DFT results

With GGA-PBEsol, we obtain for the band of the Si-O stretch of OH bonded to Hf and Si (mixed with the torsion of OH bonded to Si; 2 modes per cell) at the reacting site before the step Hf-O-H* + ZrCl4 → Hf-O-ZrCl3* + HCl (earlier: HfCl4 binds at O-H and loses Cl as HCl, then H2O replaces the grafted group's Cl with OH, releasing HCl (three times)) on α-cristobalite SiO2(101) surface with 4.9 single silanol groups per nm² (1.6 nm² supercell) (remark: not checked against measurements) an absolute IR intensity A per cell (E-field perpendicular to the surface) of 20 km/mol.